Computed values

Fe<sub>3</sub>NiPt<sub>2</sub> [C2/m, #12] by DFT-PBEsol -> average volume per atom 12.7 Å³/atom